Within HSE06 ΔSCF on r2SCAN geometries, indium on a lattice site in c-Si (charge -1, atom: Si with 3 Si at 2.33 Å and 1 In at 2.52 Å, 2.5 Å from the defect) (remark: such values missed their lab check; one k-point can split like atoms by about 0.3 eV; the frozen core may make Si's shifts 10 to 20% too large) is found to have a Si 2p BE shift vs. pristine crystal of -0.85 eV.
Within HSE06 (relaxed in HSE06), an O vacancy in amorphous InGaZnO4 (Fermi level at the conduction band minimum, against ½O2) (remark: a learned potential made the glass; not checked against measurements) is found to have a σ(E_f,min + E_m,LR) over samples, q = +2 of 0.17 eV.
the gas-phase reaction La(OMe)3 → LaH(OMe)2 + HCHO was studied in ωB97M-V//PBE0-D3(BJ) (remark: not checked against measurements; the saddle lies below the separated products; a lower saddle may have been missed), where its enthalpy of activation, ΔH‡, at T = 298 K for one step equals 193.5 kJ/mol, its activation Gibbs energy ΔG‡ at 298 K and 1 bar for a single step equals 193 kJ/mol, its activation Gibbs energy ΔG‡ at 500 K and 1 bar for a single step equals 192 kJ/mol and its activation Gibbs energy ΔG‡ at 700 K and 1 bar for a single step equals 191 kJ/mol.
An O atom (bonded to 1 Ga and 2 Zn; 2.60 Å from the defect) at an O vacancy holding one H (charge -1; as H on metal; the missing O was bonded to 2 Ga and 2 Zn; nearest metals Ga at 1.5 Å, Ga at 1.6 Å, Zn at 1.9 Å, Zn at 2.4 Å and Zn at 2.9 Å) in amorphous Ga-Zn oxide (Ga:Zn = 1:1) was studied in r²SCAN (remark: not checked against measurements; a learned potential made the glass; metals trap two of the electrons, and in HSE06 such forms are almost never as stable as charge +1; without the cell's charged background, about 0.2 eV higher per unit of positive charge; with the core hole its sign may differ), where its O 1s XPS binding energy shift (initial-state approximation) referenced to the mean of all O sites in the defect-free film equals -0.47 eV and its initial-state ΔBE(O 1s) vs. the same atom without the defect equals -0.34 eV.
Within RPBE + Boltzmann transport with electron-phonon scattering, delafossite CoO2Pd (R-3m) (remark: the same calculation in r2SCAN missed its lab check on Hall coefficients for a constant mean free path; so anisotropic that a polycrystal's value can lie far from the mean; the functionals disagree on the Hall coefficient's sign) is found to have a weak-field ordinary Hall coefficient at 295 K with the magnetic field along the a axis of 7.30 ×10⁻¹⁰ m³/C, a low-field ordinary Hall coefficient R_H at 295 K for B ∥ c of -0.369 ×10⁻¹⁰ m³/C and a direction-averaged initial slope dρ_H/dB of the ordinary Hall resistivity at 295 K (negative if electron-like) of 4.74 ×10⁻¹⁰ m³/C.
The reaction B2H6(g) → BH3* + BH3(g) (dissociative adsorption) at the two atoms of one dimer (bare Ge and bare Ge) on hydrogen-covered Si0.75Ge0.25 (001) surface with 2×1 periodicity, apart from the reaction site, with in-plane lattice constrained to silicon (ε = −1.0%) (2.36 nm² simulation cell) was studied in r2SCAN+rVV10 (remark: this method missed its lab check on barriers; one random arrangement of the alloy; the products lie above the transition state; the saddle covers only part of the step), where its activation energy from the adsorbed state equals 0.40 eV, its saddle-point energy relative to the separated reactants equals 0.10 eV and its overall reaction barrier, maximum energy rise from any state to a subsequent state, including product desorption equals 0.81 eV.
Within r2SCAN+rVV10//rev-vdW-DF2, bond scission in MoO(OH)Cl2* to give MoOCl2* and OH* on a β-Mo2N(001) slab terminated by Mo and N atoms (remark: this method puts whole depositions too far uphill) is found to have a ΔE of reaction with adsorbates at infinite separation of 0.92 eV.
Cu (Fm-3m) (under [111] uniaxial compressive stress) was studied in r²SCAN (remark: past the first instability in r2SCAN), where its [1-10] lateral strain at a longitudinal compressive strain of 14% equals 7.0 %, its [1-10] lateral strain at a longitudinal compressive strain of 16% equals 8.9 %, its [1-10] lateral strain at a longitudinal compressive strain of 18% equals 11.0 % and its [1-10] lateral strain at a longitudinal compressive strain of 20% equals 13.4 %.
the gas-phase abstraction TaF5 + H → TaF4 + HF was studied in transition-state theory with Eckart tunneling on ωB97M-V//ωB97X-D3(BJ) (remark: not checked against measurements; strong spin-orbit coupling is left out), where its log₁₀ of the rate coefficient in cm³ molecule⁻¹ s⁻¹ at 100 °C in the high-pressure limit equals -20.9, its log₁₀ of the rate coefficient in cm³ molecule⁻¹ s⁻¹ at 200 °C in the high-pressure limit equals -18.7, its log₁₀ of the rate coefficient in cm³ molecule⁻¹ s⁻¹ at 300 °C in the high-pressure limit equals -17.2 and its log₁₀ of the rate coefficient in cm³ molecule⁻¹ s⁻¹ at 400 °C in the high-pressure limit equals -16.2.
La2CuGe6 (Amm2) (r2SCAN structure, axes b < a < c) was studied in PBEsol, where its G/A (ballistic) across (001) equals 0.182 ×10¹⁵ S/m², its G/A (ballistic) across (100) equals 0.334 ×10¹⁵ S/m², its G/A (ballistic) across (010) equals 0.361 ×10¹⁵ S/m², its G/A (ballistic) across (110) equals 0.329 ×10¹⁵ S/m², its G/A (ballistic) across (101) equals 0.331 ×10¹⁵ S/m² and its G/A (ballistic) across (011) equals 0.357 ×10¹⁵ S/m².
LaNi5P3 (Cmcm) (structure optimized with r2SCAN, axes chosen so that b > c > a) was studied in PBEsol + Boltzmann transport with a constant relaxation time (remark: the same calculation in r2SCAN missed its lab check on Hall coefficients for a constant mean free path), where its weak-field ordinary Hall coefficient at 295 K with the magnetic field along the a axis equals 3.34 ×10⁻¹⁰ m³/C, its low-field Hall coefficient R_0 for H ∥ b at T = 295 K equals 0.118 ×10⁻¹⁰ m³/C, its low-field ordinary Hall coefficient R_H at 295 K for B ∥ c equals 3.80 ×10⁻¹⁰ m³/C and its direction-averaged initial slope dρ_H/dB of the ordinary Hall resistivity at 295 K (negative if electron-like) equals 2.42 ×10⁻¹⁰ m³/C.
C (P63/mmc) (graphite-type, tensile axis ∥ [0001], all other σ_ij = 0) was studied in optB88-vdW, where its true stress at 11.9% elongation equals 2.26 GPa, its true stress at 12.5% elongation equals 2.29 GPa, its true stress at 13.1% elongation equals 2.31 GPa, its true stress at 13.8% elongation equals 2.34 GPa, its true stress at 15% elongation equals 2.36 GPa and its true stress at 17.5% elongation equals 2.36 GPa.
The ligand transfer F* + SiCl4 → Cl* + SiFCl3, which hands Cl to a top Al atom (originally bonded to 4 F and 2 O) on amorphous AlOF (1.39 nm² cell) was studied in r2SCAN+rVV10 (remark: one site of one small amorphous model; the starting site has a lower form), where its zero-point correction to the activation barrier from the adsorbed state equals -0.01 eV, its zero-point contribution to the energy of the transition state above the separated reactants equals 0.01 eV, its zero-point correction to the adsorption energy before reaction equals 0.02 eV and its zero-point energy correction to the reaction energy, from separated reactants to separated products equals 0.00 eV.
CaP2Pd2 (I4/mmm) (relaxed using the r2SCAN functional) was studied in PBEsol, where its mean Fermi velocity v_F equals 6.65 ×10⁵ m/s.
Within PBEsol, a cluster of 3 Nb atoms on a 1L h-BN sheet (lowest-energy structure found, unreacted with the surface) (remark: the same calculation in r2SCAN+rVV10 missed its lab check) is found to have an energy per atom to break the cluster up completely into isolated adatoms on the surface of 3.38 eV, a reaction energy for cluster(N) → cluster(N−1) + isolated adatom, all adsorbed of 5.61 eV and an excess energy per atom relative to the bulk metal of 3.20 eV.
Within HSE06 ΔSCF, a C atom (bonded to 1 F at 1.43 Å and 3 Si at 1.88 to 1.90 Å; bonded to the added F; 0.8 Å into the 4H-SiC from the interface at the C face (000-1) of 4H-SiC) at a C dangling bond (backed by three Si) with added F (charge -2; 0.1 Å into the 4H-SiC from the interface at the C face (000-1) of 4H-SiC) in a stack of 4H-SiC with SiO2 films on its polar faces (model 3) (remark: atoms' shifts narrowly missed their lab check; one small model of the interface) is found to have a ΔE_B(C 1s) relative to the mean E_B inside the 4H-SiC without the defect of 1.10 eV.